formula  system  functional  remark  result
(2×1)-reconstructed Si0.5Ge0.5(100) surface with each dimer atom terminated by one hydrogen atom  etch step (*Ge)(*Si)Ge(OH)2 + H2O(g) → (*Ge)Ge(OH)3 + *SiH (H2O breaking the Ge-Si back bond; once the site has reacted with 1 H2O), at the Ge (initially O 1.79/1.80 Å, Si 2.40 Å, Ge 2.44 Å) where the 2.40 Å bond breaks, 1.22 nm² cell area  rev-vdW-DF2//r²SCAN+rVV10  r2SCAN+rVV10 missed its lab check on barriers; one random arrangement of the alloy  E_act (adsorbed reactants → TS) 1.63 eV; ETS (relative to separated reactants) 1.15 eV; backward barrier 1.09 eV
amorphous InGaZnO4 surface with 6.9 OH groups per square nanometer  reaction O-H* + SnBr4 → O-SnBr3* + HBr (first ligand exchange), 1.16 nm² surface cell  HSE06-D3(BJ)//r²SCAN+rVV10  r2SCAN+rVV10 missed its lab check on barriers; a higher saddle may lie on the way; a lower path may exist; no saddle was found; one patch of a glass that a learned potential made; other bonds change too  E_act (adsorbed reactants → TS) 1.34 eV; overall barrier Eb (biggest climb from any state to a downstream state, up to and including desorption) 1.34 eV
α-phase Al2O3(0001) surface after hydroxylation, with an areal density of bridging OH of 15.3 nm⁻²  reaction O-H* + Ga2Cl6 → O-Ga2Cl5* + HCl (first ligand exchange), surface cell area 1.37 nm²  rev-vdW-DF2//r²SCAN+rVV10  r2SCAN+rVV10 missed its lab check on barriers; a barrierless path may exist; a higher saddle may lie on the way  barrier height referenced to the adsorbed state 1.12 eV; TS energy vs. separated reactants -1.05 eV
Ge(100)-(2×1), with one H on each dimer atom  etch step (*Ge)GeF3 + F(g) → *Ge• + GeF4(g) (F• breaking the last Ge-Ge back bond; once the site has reacted with 2 HF), 1.28 nm² cell  rev-vdW-DF2//r²SCAN+rVV10  r2SCAN+rVV10 missed its lab check on barriers; a barrierless path may exist; its electronic state is in doubt; semilocal DFT tends to lower or remove radicals' barriers  activation energy from the initial state 0.45 eV; ETS relative to the separated reactants -3.09 eV; reverse reaction barrier with the products still adsorbed 0.05 eV; largest cumulative energy rise from any state to a later one on the reaction and desorption pathway 0.68 eV
bare In0.5Ga0.5As(110)  etch step CH2F2(g) → CH2F (on 1 As) + F (on 1 Ga) (CH2F2 breaking its C-F bond), 1.46 nm² cell  rev-vdW-DF2//r²SCAN+rVV10  not checked against measurements; the alloy is an ordered stand-in  E_act (adsorbed reactants → TS) 0.81 eV; ETS (relative to separated reactants) 0.51 eV; backward barrier 1.40 eV; overall energy barrier (largest rise from any state to a later one) 0.81 eV
hydroxylated monoclinic-phase HfO2(-111) at 2.3 terminal plus 2.3 bridging OH per nm²  reaction O-H* + TaF5 → O-TaF4* + HF (first ligand exchange), 1.31 nm² surface cell  HSE06-D3(BJ)//r²SCAN+rVV10  r2SCAN+rVV10 missed its lab check on barriers; a higher saddle may lie on the way; a lower path may exist  E_act (adsorbed reactants → TS) 1.25 eV; energy of the transition state with respect to the infinitely separated reactants -2.42 eV; barrier for the reverse step from an intermediate 0.73 eV; overall barrier Eb (biggest climb from any state to a downstream state, up to and including desorption) 1.76 eV
bare (10-10) face of AlN  reaction AsH3(g) → AsH2* + H* (dissociative adsorption; AsH2 goes to the Al atom and H to the N atom) at two top atoms that face each other across a trough (bare Al and bare N), 1.23 nm² surface cell  rev-vdW-DF2//r²SCAN+rVV10  r2SCAN+rVV10 missed its lab check on barriers  E_act (adsorbed reactants → TS) 0.28 eV; energy of the transition state with respect to the infinitely separated reactants -0.59 eV; reverse activation barrier Ea,r 1.23 eV
alpha-cristobalite SiO2 (101) surface, single silanol coverage 4.9 /nm²  reaction O-H* + Co(MeCp)2 → O-Co(MeCp)* + MeCpH (first ligand exchange), surface cell area 1.63 nm²  RPBE//r²SCAN+rVV10  r2SCAN+rVV10 missed its lab check on barriers; a spin crossing wasn't calculated  barrier height referenced to the adsorbed state 1.19 eV; TS energy vs. separated reactants 1.41 eV; ΔE‡_rev (referenced to an intermediate) 0.02 eV
otherwise clean GaSb(110)  reaction H* + H* → H2(g) (recombinative desorption) at two bonded surface atoms (Ga-H and Sb-H), 1.58 nm² cell  rev-vdW-DF2//r²SCAN+rVV10  r2SCAN+rVV10 missed its lab check on barriers  Ea 1.04 eV; reverse activation barrier measured from the adsorbed final state 1.27 eV
bare β-Si3N4(10-10)  etch step HBr(g) → Br (on 1 Si) + H (on 1 N) (HBr splitting its H-Br bond, starting over Si and N), 1.32 nm² cell  RPBE//r²SCAN+rVV10  not checked against measurements  E_act (adsorbed reactants → TS) 0.24 eV; ETS (relative to separated reactants) -0.07 eV; backward barrier 1.63 eV
fluorinated cubic bixbyite Y2O3(111) (bridging F: 3.1 nm⁻²)  etch step *YF2 + *O + HF(g) + HF(g) → *YF2-F + *O-H + HF(g) (HF splitting its H-F bond over YF2 and O, with a second HF as the proton's relay), 1.94 nm² supercell  RPBE//r²SCAN+rVV10  not checked against measurements; a barrierless path may exist; a higher saddle may lie on the way; no saddle was found  activation energy relative to the start of the reaction path 0.73 eV
hydroxylated anatase TiO2(001) surface with a terminal OH density of 4.7 nm⁻²  reaction (O)2Ti(NMe2)2* + H2O → (O)2Ti(NMe2)(OH)* + HNMe2 (co-reactant's ligand exchange; following O-H* + Ti(NMe2)4 → O-Ti(NMe2)3* + HNMe2 and then O-H* + O-Ti(NMe2)3* → (O)2Ti(NMe2)2* + HNMe2; the grafted Ti is bonded to two O of the surface), surface cell area 1.28 nm²  rev-vdW-DF2//r²SCAN+rVV10  r2SCAN+rVV10 missed its lab check on barriers; other bonds change too; the starting fragment isn't quite the equation's  highest minimum-to-saddle barrier 0.78 eV
adsorbate-free Cu(111)  reaction C5H5* + H* → CpH (ligand's removal by adsorbed hydrogen; following CpH → C5H5* + H*), surface cell area 0.88 nm²  rev-vdW-DF2//r²SCAN+rVV10  not checked against measurements  Ea 1.03 eV; reverse activation barrier measured from the adsorbed final state 0.63 eV; max(Ej − Ei) over all states i and later states j of the reaction path, including the desorbed state 1.03 eV
hydrogenated amorphous silicon carbonitride (SiCN:H) with 21% H (modelled as Si46N32C26H28)  reaction Si-C + H2 → Si-H + H-C of one molecule with one Si-C bond, at the bond with the lowest transition state found  r²SCAN on r²SCAN+rVV10 geometries  barely checked against measurements; the glass is a bond-switching model; this glass's gap and easiest reactions may be those of defects; probably about 0.2 eV too low, to judge by coupled cluster on molecules  activation energy relative to the molecule's lowest-energy state next to the bond 1.30 eV
a-GeSe  reaction Ge-Se + CH3OH → Ge-OCH3 + H-Se of one molecule with one Ge-Se bond, at the bond with the lowest-energy activated complex found  r²SCAN+rVV10  barely checked against measurements; a learned potential made the glass; probably about 0.2 eV too low, to judge by coupled cluster on molecules; a higher saddle may lie on the way  activation energy relative to the molecule's lowest-energy state next to the bond 1.27 eV
otherwise hydrogen-terminated Si(001)-2×1 surface  reaction Br* + H* → HBr(g) (recombinative desorption) at facing atoms of two dimer rows (Si-Br and Si-H), 2.36 nm² surface cell  RPBE//r²SCAN+rVV10  r2SCAN+rVV10 missed its lab check on barriers; no saddle was found  Ea 2.84 eV
LiF(100)  ligand transfer F* + PCl3 → Cl* + PFCl2, which hands Cl to a top Li atom (originally bonded to 5 F), surface unit cell of 1.18 nm²  RPBE//r²SCAN+rVV10  r2SCAN+rVV10 missed its lab check on barriers; the saddle covers only part of the step  E(TS) − E(adsorbed state) 1.47 eV; ETS relative to the separated reactants 1.71 eV
hydroxylated wurtzite ZnO(0001) with 5.6 bridging OH/nm²  reaction O-H* + Ta(NMe2)5 → O-Ta(NMe2)4* + HNMe2 (first ligand exchange), surface cell area 1.08 nm²  HSE06-D3(BJ)//r²SCAN+rVV10  r2SCAN+rVV10 missed its lab check on barriers; the polar slab has an unscreened field  barrier height referenced to the adsorbed state 0.32 eV; TS energy vs. separated reactants -1.33 eV; reverse activation barrier measured from the adsorbed final state 0.06 eV
amorphous Si2N2O surface with 1.7 NH2/nm², 3.4 OH/nm² and 3.4 NH/nm²  etch step (*NH)2(*O)Si(OH) + HF(g) + NH3(g) → (*NH)2SiF(OH) + *OH + NH3(g) (HF breaking the Si-O back bond, with NH3 as the proton's relay), Si center, neighbors before reaction O (1.62 Å), O (1.66 Å), N (1.70 Å) and N (1.73 Å), scission of the 1.66 Å bond, 1.18 nm² cell  rev-vdW-DF2//r²SCAN+rVV10  r2SCAN+rVV10 missed its lab check on barriers; a higher saddle may lie on the way; a proton is already shared or passed in the adsorbed state; its edge-sharing tetrahedra may be unusually reactive; one patch of a glass that a learned potential made; one site of one small amorphous model; the surface is metastable, as it has a lower form  E_act (adsorbed reactants → TS) 1.41 eV
pristine SrO-terminated (001) facet of SrTiO3 in its tetragonal phase  etch step CH3F(g) → CH3 (on 1 O) + F (on 2 Sr), with the surface's Ti-O parted (CH3F breaking its C-F bond), surface unit cell of 1.21 nm²  RPBE//r²SCAN+rVV10  not checked against measurements  E(TS) − E(adsorbed state) 1.87 eV; ETS relative to the separated reactants 1.85 eV; barrier height for the reverse reaction 3.19 eV
otherwise clean InAs(110)  reaction Ga(CH3)2* → GaCH3* + CH3* (decomposition of an adsorbed fragment; the group's CH3 moves to a surface In atom that is bonded to its site, and its Ga atom bonds to a surface As atom that is two bonds from its site) at two bonded surface atoms (In-CH3 and As-Ga(CH3)2), 1.57 nm² cell  ωB97M-V//r²SCAN+rVV10  r2SCAN+rVV10 missed its lab check on barriers  Ea 1.19 eV; reverse activation barrier Ea(rev) 0.46 eV
dimerized diamond(100)-(2×1) surface with a full monolayer of H, one per dimer atom  etch step (*C)2(*CH)CH + Cl(g) → (*C)2(*CH)C• + HCl(g) (Cl• taking H), surface unit cell of 1.01 nm²  RPBE//r²SCAN+rVV10  r2SCAN+rVV10 missed its lab check on barriers; no saddle was found; semilocal DFT tends to lower or remove radicals' barriers; the gas has taken charge in one state, which semilocal DFT tends to put too low  E(TS) − E(adsorbed state) 0.70 eV
otherwise clean Si(001)-2×1 with one P atom replacing the atom at the nearest equivalent top site not bonded to the site  reaction SiH2Cl* → SiH2* + Cl* (decomposition of an adsorbed fragment; the group's Cl moves to a surface Si atom that is three or more bonds from its site, and its Si atom bonds to a surface Si atom that is two bonds from its site) at the two atoms of one dimer (Si-SiH2Cl and Si-Cl), surface cell area 2.36 nm²  r²SCAN+rVV10  this method missed its lab check on barriers; a state with two lone dangling bonds may have a lower, spin-polarized form; may be too high, as neighbouring dimers tilt alike at a saddle; the reference surface relaxed to a lower form  Ea 0.67 eV
a-TiSi2O6  reaction Si-O + NH3 → Si-NH2 + H-O of one molecule with one Si-O bond, site-averaged over 3 representative bonds  rev-vdW-DF2 on r²SCAN+rVV10 geometries  barely checked against measurements; a learned potential made the glass; probably about 0.2 eV too low, to judge by coupled cluster on molecules; the search is unsure in glasses with a metal; at some sites the attacked bond doesn't fully break; includes the molecule's move from another atom, where it may react more easily  activation energy relative to the molecule's lowest-energy state next to the bond 2.26 eV